Compound  Case  Functional  Remark  Result
NaCl-type Al0.67Sc0.33N with 2.08% Ca and 2.08% Si substitution on the cation sublattice  σ = 0, single SQS configuration, Al30Sc16SiCaN48  r2SCAN+rVV10  -  Si effective coordination number 6.0; mean interatomic distance from Si to its bonded neighbors 1.973 Å; N effective coordination number 5.7; mean interatomic distance from N to its bonded neighbors 2.097 Å
polar Pca2₁ phase of HfO2 with 6.25 cat.% Si and 6.25 cat.% Sn  σ = 0, single SQS configuration, Hf28Si2Sn2O64  r2SCAN+rVV10  the polar phase is strongly distorted  Si effective coordination number 4.9; mean interatomic distance from Si to its bonded neighbors 1.764 Å; Hf effective coordination number 6.2; mean interatomic distance from Hf to its bonded neighbors 2.109 Å; Sn effective coordination number 5.9; mean interatomic distance from Sn to its bonded neighbors 2.057 Å
P42/nmc tetragonal ZrO2 containing 3.12% silicon and 3.12% cerium on the metal sites  σ = 0, single SQS configuration, Zr30SiCeO64  r2SCAN+rVV10  -  Si effective coordination number 4.0; mean interatomic distance from Si to its bonded neighbors 1.676 Å; Zr effective coordination number 6.6; mean interatomic distance from Zr to its bonded neighbors 2.151 Å; Ce effective coordination number 7.7; mean interatomic distance from Ce to its bonded neighbors 2.298 Å